Calculated properties

Crystal & Case & Method & Remark & Energy of a triplet state above the singlet [eV] \\
\hline
unsupported 4-cation-layer slab model of the rutile (P42/mnm) SnO2 (110) surface & 2×1 cell, with 2 HF taken up on each face per 43 Å² cell & r2SCAN+rVV10 & not checked against measurements; rough & 3.6 \\